| formula | case | theory | remark | result |
|---|---|---|---|---|
| decomposition of surface-bound SiCl3CH3 to surface-bound SiCl2CH3 and chlorine adatom on Ni(111) | - | rev-vdW-DF2 | this method missed its lab check | Ea from the adsorbed reactant 0.41 eV; transition-state energy relative to the gas-phase reactant -0.08 eV |
| reaction W((CH3)3CN)2(CH3NCH2)(N(CH3)2)* → W((CH3)3CN)2(N(CH3)2)* + CH3NCH2* on W(110) | - | r2SCAN+rVV10//rev-vdW-DF2 | the same calculation in rev-vdW-DF2 missed its lab check; the barrier may be too low, as DFT didn't follow the whole path; an earlier saddle may be higher | Ea from the adsorbed reactant 0.41 eV |
| SiH3CH3* → SiH2CH3* + H* on Si-terminated TiSi(210) (b < c < a) | - | rev-vdW-DF2 | this method missed its lab check | Ea from the adsorbed reactant 0.26 eV; transition-state energy relative to the gas-phase reactant -0.91 eV |
| reaction Ti(N(CH3)2)2(NH2)Cl* → Ti(N(CH3)2)2Cl* + NH2* on N/Ti-terminated TiN(100) | - | optB88-vdW//rev-vdW-DF2 | the same calculation in rev-vdW-DF2 missed its lab check | Ea from the adsorbed reactant 1.55 eV |
| (CH3)2NNH2* → N(CH3)2* + NH2* on Ir(111) | - | rev-vdW-DF2 | this method missed its lab check | Ea from the adsorbed reactant 0.20 eV; transition-state energy relative to the gas-phase reactant -1.65 eV |
| the reaction CH3C* → CH2C* + H* on Mo(110) | - | RPBE//rev-vdW-DF2 | - | Ea from the adsorbed reactant 0.68 eV |
| the reaction CNH2* → NH2* + C* on Al-terminated RuAl(100) | - | r2SCAN+rVV10//rev-vdW-DF2 | the same calculation in rev-vdW-DF2 missed its lab check | Ea from the adsorbed reactant 0.70 eV |
| reaction Ni(CH3CH(CH2)CH3)(tmeda)Cl* → Ni(tmeda)Cl* + CH3CH(CH2)CH3* on Al/Ni-terminated NiAl(110) | tmeda: tetramethylethylenediamine | RPBE//rev-vdW-DF2 | - | Ea from the adsorbed reactant 1.47 eV |
| reaction chain-C6* → 2 CCC* on Al/Rh-terminated RhAl(110) | chain-C6: a chain of bare carbon atoms | rev-vdW-DF2 | this method missed its lab check; a much lower path may exist | Ea from the adsorbed reactant 2.21 eV |
| SiCl2OCH3* → CH3O* + SiCl2* on Si-terminated NbSi2(10-12) | - | optB88-vdW//rev-vdW-DF2 | the same calculation in rev-vdW-DF2 missed its lab check | Ea from the adsorbed reactant 0.48 eV |
| reaction Ru(tmm)(CO)3* → Ru(tmm)(CO)2* + CO* on Ru(0001) | tmm: trimethylenemethane | rev-vdW-DF2 | this method missed its lab check; the saddle is mainly another motion than the bond's breaking | Ea from the adsorbed reactant 0.26 eV; transition-state energy relative to the gas-phase reactant -3.14 eV |
| dissociation of adsorbed Al(CH3)Br2 into adsorbed Al(CH3)Br and Br on the Al/Sc-terminated Al3Sc(111) surface | - | optB88-vdW//rev-vdW-DF2 | the same calculation in rev-vdW-DF2 missed its lab check | Ea from the adsorbed reactant 0.07 eV; transition-state energy relative to the gas-phase reactant -1.87 eV |
| decomposition of surface-bound CH3C(CH3)OH to surface-bound CH3C(CH3)O and hydrogen adatom on Rh(111) | - | RPBE//rev-vdW-DF2 | - | Ea from the adsorbed reactant 0.78 eV |
| surface reaction CH2(ads) → CH(ads) + H(ads) on C49-TiSi2(021) with Si termination (lattice parameters a < c < b) | - | optB88-vdW//rev-vdW-DF2 | the same calculation in rev-vdW-DF2 missed its lab check | Ea from the adsorbed reactant 0.82 eV |
| elementary step MoO2(NH2)* → MoO2(NH)* + H* on β-Mo2N(001) (Mo/N termination) | - | optB88-vdW//rev-vdW-DF2 | the same calculation in rev-vdW-DF2 missed its lab check | Ea from the adsorbed reactant 1.35 eV |
| scission of CH3CH* into CH3C* and H* on γ-TiAl(110) terminated by Al | - | optB88-vdW//rev-vdW-DF2 | the same calculation in rev-vdW-DF2 missed its lab check | Ea from the adsorbed reactant 0.43 eV |
| iodine transfer from adsorbed SiIOCH(CH2N(CH3)2)(CH3) to the Ni-terminated δ-Ni2Si(100) surface (b < a < c cell) leaving adsorbed SiOCH(CH2N(CH3)2)(CH3) | - | rev-vdW-DF2 | this method missed its lab check; the saddle is mainly another motion than the bond's breaking | Ea from the adsorbed reactant 0.17 eV |
| CHCHCCH(ads) → C2H2(ads) + CHC(ads) on IrSi(011) with Si termination, axes b < a < c | - | r2SCAN+rVV10//rev-vdW-DF2 | the same calculation in rev-vdW-DF2 missed its lab check | Ea from the adsorbed reactant 2.32 eV |
| NiSi(010) surface step SiClF2(ad) → SiF2(ad) + Cl(ad) (Ni/Si-terminated, cell edges b < a < c) | - | optB88-vdW//rev-vdW-DF2 | the same calculation in rev-vdW-DF2 missed its lab check | Ea from the adsorbed reactant 0.16 eV |
| the reaction CH4* → CH3* + H* on Si-terminated PtSi(011) (axes b < a < c) | - | RPBE//rev-vdW-DF2 | - | Ea from the adsorbed reactant 1.44 eV; transition-state energy relative to the gas-phase reactant 1.51 eV |
| *SiH3N(CH3)2 → *SiH2N(CH3)2 + *H on CoSi2(111) (Si-terminated) | - | r2SCAN+rVV10//rev-vdW-DF2 | the same calculation in rev-vdW-DF2 missed its lab check; the saddle is mainly another motion than the bond's breaking | Ea from the adsorbed reactant 0.33 eV; transition-state energy relative to the gas-phase reactant -0.82 eV |
| reaction CCC* → C2* + C* on Si-terminated ZrSi2(021) (axes c < a < b) | - | rev-vdW-DF2 | this method missed its lab check; the surface itself rearranges | Ea from the adsorbed reactant 1.38 eV |
| surface reaction CH2NCH_ads → CH2N_ads + CH_ads on tetragonal WSi2(112), Si termination | - | rev-vdW-DF2 | this method missed its lab check; the barrier may be too low, as DFT didn't follow the whole path | Ea from the adsorbed reactant 1.47 eV |
| the reaction CCHCHCC* → CHCHCC* + C* on Al/Co-terminated CoAl(110) | - | optB88-vdW//rev-vdW-DF2 | the same calculation in rev-vdW-DF2 missed its lab check | Ea from the adsorbed reactant 1.69 eV |
| decomposition of N2* to 2 N* on Al-terminated Al3Ta(110) | - | rev-vdW-DF2 | this method missed its lab check | Ea from the adsorbed reactant 0.18 eV; transition-state energy relative to the gas-phase reactant 0.07 eV |
| elementary step SiHCl* + * → SiH* + Cl* on tetragonal MoSi2(112) with Si termination | - | RPBE//rev-vdW-DF2 | - | Ea from the adsorbed reactant 0.28 eV |
| surface step SiCl2I(ads) → SiCl2(ads) + I(ads) on CsCl-structured RuSi(110) with mixed Ru/Si termination | - | rev-vdW-DF2 | this method missed its lab check; the saddle has no imaginary mode on a rigid slab | Ea from the adsorbed reactant 0.21 eV |
| reaction Al(hfac)Cl2* → AlCl2* + hfac* on Al-terminated θ-CuAl2(001) | hfac: hexafluoroacetylacetonate | r2SCAN+rVV10//rev-vdW-DF2 | the same calculation in rev-vdW-DF2 missed its lab check; DFT didn't follow the whole path | Ea from the adsorbed reactant 0.96 eV; transition-state energy relative to the gas-phase reactant -1.76 eV |
| Ni(PF3)3* → Ni(PF3)2* + PF3* on Si-terminated NiSi2(111) | - | optB88-vdW//rev-vdW-DF2 | the same calculation in rev-vdW-DF2 missed its lab check; the saddle has no imaginary mode on a rigid slab | Ea from the adsorbed reactant 0.11 eV |
| *CH3CH2CH2 → *CH3CHCH2 + *H on Mo3Si(110) (Si-terminated) | - | r2SCAN+rVV10//rev-vdW-DF2 | the same calculation in rev-vdW-DF2 missed its lab check | Ea from the adsorbed reactant 1.19 eV |
| the reaction Al(C2H5)3I* → Al(C2H5)2I* + C2H5* on Al-terminated Al3Ti(110) | - | r2SCAN+rVV10//rev-vdW-DF2 | the same calculation in rev-vdW-DF2 missed its lab check; the saddle is mainly another motion than the bond's breaking | Ea from the adsorbed reactant 0.46 eV |